Simulation summary

| Compound | Space group | Functional | Result |
|---|---|---|---|
| trigonal SbTe | P3̄m1, No. 164 | r2SCAN meta-GGA | plasma frequency along b 0.52 eV; plasma frequency along c 0.29 eV; mean plasma frequency within the layers in r2SCAN 0.52 eV |
| orthorhombic RbHf₂Se₆ | Immm, No. 71 | r2SCAN+rVV10 | plasma frequency along b 7.64 eV; plasma frequency along c 0.06 eV; highest plasma frequency of any direction 7.64 eV |